First-principles data

According to PBEsol, GdY3O4F4 in Cm has a mean distance from Gd to its 8 nearest neighbours of 2.363 Å and a mean distance from Y to its 8 nearest neighbours of 2.337 Å.